β-Si3N4(0001) with 6.0 NH2 and 6.0 NH per nm², reaction N-H* + SiH3(NMe2) → N-SiH3* + HNMe2 (first ligand exchange), 1.50 nm² cell; transition-state theory on HSE06-D3(BJ)//r2SCAN+rVV10 (remark: r2SCAN+rVV10 missed its lab check on barriers); log10 surface reaction rate constant (s⁻¹, from the adsorbed state, 300 °C) 2.8; log10 surface reaction rate constant (s⁻¹, from the adsorbed state, 400 °C) 4.1
ZB AlN containing 4.17% calcium and 4.17% hafnium (cation basis), stress-free, Al44Ca2Hf2N48 SQS supercell, one configuration; r2SCAN+rVV10; volume per cation site 21.65 Å3
Y,Ge-codoped m-ZrO2 (P21/c), 12.5% Y and 6.25% Ge per cation site, compensating V_O on 3.12% of O sites, stress-free, Zr26Y4Ge2O62 SQS supercell, one configuration; r2SCAN+rVV10 (remark: not checked against measurements); tr(ε∞)/3 4.64
zinc-blende GeSi, C-for-Ge substitution, ordered cell, neutral defect density 1e20 cm⁻³; PBEsol (partly with r2SCAN force constants) + T-matrix and Boltzmann transport (remark: the same calculation in r2SCAN missed its lab check; the real, disordered material conducts heat much less well); average defect scattering rate of 0.5 THz phonons from the force-constant difference alone 0.0016 ns⁻¹; average defect scattering rate of 1 THz phonons from the force-constant difference alone 0.035 ns⁻¹; average defect scattering rate of 1.5 THz phonons from the force-constant difference alone 0.32 ns⁻¹; average defect scattering rate of 2 THz phonons from the force-constant difference alone 2.7 ns⁻¹; average defect scattering rate of 3 THz phonons from the force-constant difference alone 62 ns⁻¹; average defect scattering rate of 4 THz phonons from the force-constant difference alone 71 ns⁻¹
reaction IrOBr4(g) + e⁻ → IrBr4(g) + O⁻(g); CCSD(T)//ωB97X-D3(BJ) (remark: not checked against measurements; some of this molecule's thresholds have a large triples correction; a ground state's spin is unsure); thermodynamic threshold (T = 0 K) 1.78 eV
Zn/Nb-substituted SrTiO3 in the perovskite structure (1 Ti-site Zn and 2 Ti-site Nb per 4 f.u.), stress-free P1 cell, most stable ordering found, pseudocubic frame with a ≤ b ≤ c; PBEsol on r2SCAN+rVV10 geometries (remark: not checked against measurements); avg. Ti Born effective charge (BEC, aa component) 6.78 e; site-averaged b-axis Born effective charge of titanium 6.62 e; mean cc component of the Born effective charge tensor of Ti 6.49 e; avg. Zn Born effective charge (BEC, aa component) 2.96 e; site-averaged b-axis Born effective charge of zinc 2.94 e; mean cc component of the Born effective charge tensor of Zn 2.95 e
MoN (Pnma), Co migration by the vacancy mechanism, on Mo's site, paired with a vacancy of Mo, axes b < c < a, rich limits set by the pure elements or spontaneous vacancies, ignoring other compounds; RPBE on r2SCAN geometries (remark: the same calculation in r2SCAN missed its lab check; the perfect host can distort, which makes this less sure; diffusion in real samples may be far faster); diffusion activation energy at the equilibrium vacancy concentration under Mo-rich conditions 2.64 eV; diffusion activation energy at the equilibrium vacancy concentration under N-rich conditions 2.20 eV
organosilicate glass (SiCOH) with one methyl group to each Si (modelled as Si22C22O33H66), one Ar atom, at one cell's bottleneck, centred 1.78 Å from the nearest atom of the undisturbed glass, closest contact Ar to H 2.56 Å; PBE0-D3(BJ) on r2SCAN+rVV10 geometries (remark: not checked against measurements; the glass is a bond-switching model); overall permeation barrier along the optimal minimum-energy path (MEP) through the glass, referenced to the isolated gas species 0.52 eV; energy barrier for diffusion along the easiest path through the glass (highest point minus lowest-energy site) 0.63 eV
Si(100)-(2×1), with one F on each dimer atom, etch step (*Si)2(*SiF)Si• + CH3F(g) → (*Si)2(*SiF)SiF + CH3(g) (the dangling bond taking F from CH3F), 1.18 nm² cell; RPBE//r2SCAN+rVV10 (remark: r2SCAN+rVV10 missed its lab check on barriers; a higher saddle may lie on the way; a lower path may exist; a structure isn't fully relaxed; its electronic state is in doubt; semilocal DFT tends to lower or remove radicals' barriers); Ea from the adsorbed state 0.57 eV; energy of the TS referenced to the separated reactants 0.63 eV; activation energy of the reverse reaction, measured from the adsorbed products 1.01 eV; max_(i<j) (Ej − Ei) along the reaction path, including desorption 0.63 eV
amorphous InGaZnO4 of low density (5.53 g/cm³), H atom (of a hydroxyl; nearest O at 0.972 and 2.63 Å; its O has Zn at 2.02 Å (which has 4 O), Zn at 2.06 Å (4 O), Zn at 2.10 Å (4 O)) at interstitial H (charge -1; as a hydroxyl; nearest metals Zn at 2.4 Å, Zn at 2.5 Å, Zn at 2.6 Å, In at 3.3 Å and Ga at 3.4 Å); r2SCAN (remark: such values missed their lab check, which had only other elements; a learned potential made the glass; it may ionize in a larger cell; metals trap two of the electrons, and in HSE06 such forms are almost never as stable as charge +1; includes a lasting rearrangement of the glass); NQCC C_Q for ²H 0.283 MHz; EFG asymmetry parameter η 0.02
reaction TaClBr4(g) + e⁻ → TaBr4⁺(g) + Cl⁻(g) + e⁻; B2GP-PLYP-D3(BJ)//ωB97X-D3(BJ) (remark: not checked against measurements); thermodynamic threshold (T = 0 K) 6.86 eV
HI* + O* → OH* + I* on the mixed aluminum–scandium-terminated (111) surface of Al3Sc; rev-vdW-DF2 (remark: not checked against measurements); ΔEr (each adsorbed species calculated separately) -0.71 eV
copper dialuminide (I4/mcm, #140), bromine trapped by the copper vacancy, Br coordinated by 6 Al and 2 Cu, one Al atom displaced from its own site onto the Cu sublattice; r2SCAN (remark: not checked against measurements; the small cell strains the interstitial, raising its energy); Eb of interstitial Br to the vacancy (no ZPE, Eb > 0 for attraction) 1.18 eV; binding energy Eb between the vacancy and the Br interstitial (zero-point vibrations included, positive if binding is favourable) 1.18 eV
bare monoclinic HfO2(-111), ordered monolayer of the sulfonic acid C6H6O3S (R-SO3H → RSO3* + H*, R = phenyl, H* on a surface anion), 2.29 molecules per nm², 1 per cell; rev-vdW-DF2 (remark: this kind of calculation missed its lab check; such tilts were far too large); cant angle of the chains from the surface normal 66 degrees
Na interstitial in a-Al2SiO5, in charge state +1, mean value across supercells; DD-PBE0 on r2SCAN geometries (remark: not checked against measurements; a learned potential made the glass); ΔE‡ for 10 Å migration from the lowest-energy site 1.60 eV
wurtzite AlN (P63mc), interstitial O, neutral; PBEsol (partly with r2SCAN force constants) + T-matrix (remark: not checked against measurements); frequency of resonant phonon scattering 4.7 THz
dissociation step *RhO(CH2CHCH2) → *RhO + *CH2CHCH2 on the (211) facet of Rh; harmonic transition-state theory on r2SCAN+rVV10//rev-vdW-DF2 (remark: the same calculation in rev-vdW-DF2 missed its lab check on barriers; the slab's lower magnetic state isn't used); log₁₀ of the forward rate constant kf (s⁻¹) at 200 °C 10.3; log₁₀ of the forward rate constant kf (s⁻¹) at 300 °C 10.7; log₁₀ of the forward rate constant kf (s⁻¹) at 400 °C 11.1; log10(k_rev/s⁻¹) at 300 °C, per site at unit coverages 7.3
Ni-doped Ta(110) (one substitutional dopant, site 2.2 Å below the surface); BEEF-vdW on rescaled rev-vdW-DF2 geometries (remark: the same calculation in rev-vdW-DF2 missed its lab check on pure metals); E_sub (Ni replacing Ta, vs. solid Ta and FM solid Ni) 0.35 eV; energy change on moving the impurity to this site from an equivalent site 4.6 Å below the surface 0.32 eV
Pt(001)/P4mm-PbTiO3(001)/Pt(001) junction in short circuit, 17 cation planes thick, ending in PbO, fcc Pt strained to fit the film, abrupt single-domain model, with La in place of all the outermost cations at its top interface, polarized away from the top interface, planes counted from the interface that the polarization points away from; r2SCAN+rVV10 (remark: not checked against measurements); mean Bader charge per cation in cation plane 13 1.43 e; mean Bader charge per cation in cation plane 14 2.29 e; mean Bader charge per cation in cation plane 15 1.43 e; mean Bader charge per cation in cation plane 16 2.29 e; mean Bader charge per cation in cation plane 17 1.19 e
ZrO2:Sc (Pca2₁, 6.25% cation-site substitution, 1.56% of O sites vacant for charge balance), Zr30Sc2O63 SQS (one configuration), (111) film strained biaxially by +2%, collective polarization reversal, anions crossing the cation planes, Pbcm-mediated; r2SCAN+rVV10; average anion displacement relative to the cations 0.768 Å; effective charge of an anion over its travel -2.01 e
isolated neutral Ar–Ba diatomic system, lowest electronic state found, relative to the separated-atom limit; scalar-relativistic CCSD(T) (remark: not checked against measurements); E_int at R = 2.6 Å 0.977 eV; E_int at R = 2.8 Å 0.537 eV; E_int at R = 3 Å 0.322 eV; E_int at R = 3.25 Å 0.195 eV; E_int at R = 3.5 Å 0.128 eV; E_int at R = 3.75 Å 0.084 eV
the gas-phase dissociation TaBr → Ta + Br; ωB97M-V//ωB97X-D3(BJ) (remark: not checked against measurements; includes a large, rough spin-orbit shift; a ground state's spin is unsure; an atom's spin-orbit lowering may be too small); 0 K bond dissociation energy 3.48 eV
reconstructed fluorinated wurtzite ZnO(10-10) surface bearing F, after adsorption of 1.5 HF molecules per nm², 1.34 nm² supercell; r2SCAN+rVV10 (remark: a rebuilt layer, which a real surface needn't reach); Q_Bader (mean, before modification) of surface Zn that ends up bonded to 1 added F 1.32 e; average Bader charge on surface Zn atoms with 1 added F, after surface modification 1.41 e; ⟨d⟩ before modification (intact back bonds to F and O, surface Zn receiving 1 added F) 1.968 Å; mean back-bond length after the modification step for surface zinc bearing 1 added F (intact bonds to fluorine and oxygen only) 2.008 Å
CrGa4 (Im-3m), r2SCAN structure; PBEsol + Boltzmann transport with a constant relaxation time (remark: the same calculation in r2SCAN missed its lab check on Hall coefficients for a constant mean free path; the mean Hall coefficient's sign depends on the scattering that is assumed; may not be converged); ordinary Hall coefficient R0 in the weak-field limit at 295 K (negative for electron-like carriers) -11.0 ×10⁻¹⁰ m³/C